DFT results

| Compound | Space group | Case | Method | Result |
|---|---|---|---|---|
| β-Ga2O3 | C2/m, #12 | substitutional Y impurity at the Ga site, octahedral Ga site, neutral | DFT-PBEsol | radial distance R of the 3 nearest O atoms from Y 2.14 angstrom; Y–O stretching force constant for the 3 nearest O neighbors 8.7 eV/Å²; separation between yttrium and its 4th closest neighboring oxygen atom 2.25 angstrom; bond-stretching force constant k between Y and its 4th closest O atom 4.7 eV/Å²; Y–O distance (5th to 6th nearest O atoms) 2.28 angstrom; Y–O stretching force constant for the 5th to 6th nearest O atoms 3.7 eV/Å² |
| GaInO4Zn | R3m, #160 | substitutional Y impurity at the Ga site, ordered model, neutral | DFT-HSE06 | radial distance R of the 3 nearest O atoms from Y 2.11 angstrom; Y–O stretching force constant for the 3 nearest O neighbors 10.9 eV/Å²; separation between yttrium and its 4th closest neighboring oxygen atom 2.17 angstrom; bond-stretching force constant k between Y and its 4th closest O atom 6.9 eV/Å²; separation between yttrium and its 5th closest neighboring oxygen atom 2.18 angstrom; bond-stretching force constant k between Y and its 5th closest O atom 6.6 eV/Å² |